{"formula": "cubic K₄BrCl₃", "sg": "Pm3̄m", "xc": "DFT (LDA)", "remark": "doubtful: it includes the strain energy of another functional's geometry", "energy of mixing from KCl and KBr in the Fm-3m structure [meV/atom]": 8.640}